DFT results

| crystal | system | functional | remark | electronic reaction energy ΔE_r [eV] | Gibbs free energy of reaction at 200 °C and 1 bar partial pressure of each gas [eV] | Gibbs free energy of reaction at 300 °C and 1 bar partial pressure of each gas [eV] | Gibbs free energy of reaction at 400 °C and 1 bar partial pressure of each gas [eV] |
|---|---|---|---|---|---|---|---|
| reaction Ru(MeCp)2(g) + 32/3 H2(g) → Ru(s) + 19/6 C2H4(g) + 17/3 CH4(g) | - | rev-vdW-DF2 | this method missed its lab check, putting depositions too far uphill | -5.42 | -3.14 | -2.98 | -2.78 |
| reaction Co(acac)2(g) + 2 SiH4(g) → CoSi2(s) + 2 CH2CCHCCH(g) + 3 H2(g) + 4 H2O(g) | acac: acetylacetonate | RPBE//rev-vdW-DF2 | this method missed its lab check, putting depositions too far uphill | 4.99 | 0.20 | -0.72 | -1.64 |
| the reaction Ir(acac)3(g) + 57/4 O2(g) → Ir(s) + 9 CO2(g) + 6 CO(g) + 21/2 H2O(g) | acac: acetylacetonate | optB88-vdW//rev-vdW-DF2 | this method missed its lab check, putting depositions too far uphill | -52.01 | -59.57 | -61.09 | -62.60 |
| the reaction MoF6(g) + 3 CH3CH2OH(g) → Mo(s) + 3 CH3CHO(g) + 6 HF(g) | - | r2SCAN+rVV10//rev-vdW-DF2 | this method missed its lab check, putting depositions too far uphill | 4.63 | 0.70 | -0.03 | -0.76 |
| the reaction 3/2 [RhCl3]2(g) + 7 SiH4(g) → Rh3Si4(s) + 3 SiHCl3(g) + 25/2 H2(g) | - | optB88-vdW//rev-vdW-DF2 | this method missed its lab check, putting depositions too far uphill | -17.00 | -20.43 | -21.07 | -21.74 |
| reaction TiCpCl3(g) + 12 Al(CH3)2Cl(g) → Al3Ti(s) + 6 Al(CH3)Cl2(g) + 3 AlCl(g) + 5/2 C2H2(g) + 18 CH3(g) | - | rev-vdW-DF2 | this method missed its lab check, putting depositions too far uphill | 43.01 | 30.48 | 28.27 | 26.08 |
| reaction 3 [Al(N(CH3)2)3]2(g) + Ru(CO)4(g) → RuAl6(s) + 9 HN(CH3)2(g) + 9 CH3NCH2(g) + 4 CO(g) | - | optB88-vdW//rev-vdW-DF2 | this method missed its lab check, putting depositions too far uphill | 22.30 | 6.83 | 3.87 | 0.94 |
| the reaction W((CH3)3CN)2(N(CH3)2)2(g) + 2/3 Si3H8(g) → WSi2(s) + 2 CH3C(CH2)CH3(g) + 2 CH3NCH2(g) + 5/3 H2(g) + 2 NH3(g) | - | optB88-vdW//rev-vdW-DF2 | this method missed its lab check, putting depositions too far uphill | 1.89 | -2.37 | -3.20 | -4.03 |